Calculated properties

At the HSE level, an O vacancy with 2 N in place of 2 O beside it near the interface of amorphous Al2O3 on amorphous InGaZnO4 (1.2 Å into the amorphous Al2O3 from interface 1) (remark: one site in one model; this method missed its lab check) shows an isotropic part of the 14N hyperfine tensor at the atom with the largest spin, charge state +1 of 27.6 MHz. According to HSE, a defect complex of an O vacancy and 2 N substituted for 2 adjoining O in the vicinity of the a-SiO2–a-InGaZnO4 interface (structural model 2) (6.6 Å into the amorphous InGaZnO4 from interface 1) (remark: one site in one model; the defect moves or rebonds away from this site; this method missed its lab check) has an isotropic part of the 14N hyperfine tensor at the atom with the largest spin, charge state +3 of 28.4 MHz.